Simulation summary

Al(Me-amd)(N(CH3)2)2 on the mixed Al/Ni termination of NiAl(110), Me-amd: N,N'-dimethylacetamidinate by optB88-vdW//rev-vdW-DF2 (remark: the same calculation in rev-vdW-DF2 missed its lab check on binding energies) => harmonic free energy of adsorption at 10 Pa (300 °C) -0.11 eV, harmonic free energy of adsorption at 10 Pa (400 °C) 0.28 eV
AlI3 adsorbed on θ-CuAl2(101) (Al/Cu-terminated) by rev-vdW-DF2 (remark: this method missed its lab check on binding energies) => harmonic free energy of adsorption at 10 Pa (200 °C) -0.62 eV, harmonic free energy of adsorption at 10 Pa (300 °C) -0.36 eV, harmonic free energy of adsorption at 10 Pa (400 °C) -0.11 eV